Calculated properties

Crystal & Space group & Case & Method & Remark & Result \\
\hline
LaNiBi2 & P4/nmm, no. 129 & lattice parameters set to LaNiSb2 values & rMS-RPBEl & - & density of states within about 0.2 eV of the Fermi level 0.646 states/eV per atom \\
Sc4InSnC2 & P-6m2, no. 187 & - & r2SCAN+SOC & - & density of states within about 0.2 eV of the Fermi level 0.310 states/eV per atom \\
Ba4Ga3Ge & Pmm2, no. 25 & - & DFT-PBEsol & - & density of states within about 0.2 eV of the Fermi level 1.053 states/eV per atom \\
Rh2NiAl4 & R-3m, no. 166 & (0001) in-plane biaxial strain of -1.5% & DFT-HSE06 & - & density of states within about 0.2 eV of the Fermi level 0.195 states/eV per atom; energy relative to the unstrained cell 6.739 meV/atom; mean in-plane stress, positive in tension -5.213 GPa \\
TiPt2Al4 & R-3m & +1.5% biaxial strain in the (11-20) plane & DFT-r2SCAN & - & density of states within about 0.2 eV of the Fermi level 0.444 states/eV per atom; spin polarisation near the Fermi level 56.02 %; largest spin moment on one atom 0.742 μB; energy relative to the unstrained cell 4.672 meV/atom; mean in-plane stress, positive in tension 3.503 GPa \\
Sc2FeGa4Sn2 & I4/mmm, no. 139 & - & DFT-PBEsol & doubtful & density of states within about 0.2 eV of the Fermi level 0.268 states/eV per atom \\
ordered GaAsSe1.5Te1.5 & P2/m, no. 10 & lattice parameters set to Ga2Sb2Se3Te3 values & rVV10 & - & density of states within about 0.2 eV of the Fermi level 0.442 states/eV per atom; shear modulus (Hill average) 10.28 GPa; Young's modulus (Hill average) 26.25 GPa; Poisson's ratio (Hill average) 0.277; longitudinal speed of sound in a polycrystal 2.511 km/s; transverse speed of sound in a polycrystal 1.396 km/s \\
CoNiSi2 & P21, no. 4 & lattice parameters set to CoPtSi2 values & LAK & - & density of states within about 0.2 eV of the Fermi level 0.468 states/eV per atom \\